First-principles data

Within r2SCAN, Eu1 Ni4 P4 Sr1 in P4/mmm is found to have a shear modulus G of 52 GPa and an E-modulus of 131 GPa.
Within r2SCAN, gamma′-Fe4N in Pm-3m is found to have a maximum local magnetic moment of 3.12 Bohr magnetons, a μ_0M_s of 2.33 T, an abs(P(EF)) of 60 % and an energy of the lowest non-ferromagnetic order relative to the ferromagnetic state of 105 meV per magnetic atom. As measured, Fe4N (Pm-3m) has an ordered moment of 2.01 μB (γ', for Fe, Fe(II) face-centre site, neutron or hyperfine field) and a saturation magnetisation of 1.75 T (293 K).
Within r2SCAN, Ga1 Li1 Si1 in P-6m2 is found to have a ΔEf of -0.24 eV/atom.
Within QSGW, Au1 F4 K1 in I4/mcm is found to have a theoretical VBM–CBM gap of 8.64 eV.
Ni2 P2 Sr1 in I4/mmm was studied in r2SCAN+rVV10, where its total magnetic moment per atom equals 0.00 μ_B/atom.
F6 Rb1 V2 in Fm-3m was studied in r2SCAN+U, where its D_calc equals 3.80 g/cc.
Within r2SCAN, Al5 La1 Ni2 in Immm is found to have a theoretical VBM–CBM gap of 0.00 eV.
B2 O5 Zn2 in C2 was studied in HSE06, where its ΔEf equals -2.07 eV/atom.
CsNi2Se2 in I4/mmm was studied in r2SCAN+rVV10, where its ΔEf equals -0.65 eV/atom.
F4 Ni1 Sr1 in Cmc21 was studied in r2SCAN, where its atomic volume equals 13.3 Å³ per atom.
Li5Cr3O8 in C2 was studied in r2SCAN, where its D_calc equals 3.97 g/cc, its E_hull (compound itself excluded from the hull) equals 22 meV atom⁻¹ and its E_coh per atom equals 4.86 eV/atom.
Within PBEsol+DMFT at 600 K with a fixed double counting, Fe4 P2 Y1 in P42/mnm (double counting: fixed, kelvin: 600) is found to have a magnetic-ion PDOS normalized to the total DOS at the poorer DMFT gap edge (0 when the gap is absent or determined by a wide band) of 0.0 %.
Within r2SCAN, Mg2CrN3 in Cmc21 is found to have a D_calc of 3.37 g/cc and an E_coh per atom of 4.40 eV/atom.
Within r2SCAN+U+rVV10, KVMoF6 in P4mm is found to have an atomic volume of 15.6 Å³ per atom.
Ac1 Li1 S4 Si1 in P31 was studied in HSEsol, where its theoretical smallest valence-to-conduction band separation at the same k-point equals 3.67 eV, its D_calc equals 4.12 g/cc and its E_hull (compound itself excluded from the hull) equals 27 meV atom⁻¹.
Within HSE06, Cs1 Gd1 Te3 Zn1 in Cmcm is found to have a total magnetic moment per atom of 1.17 μ_B/atom.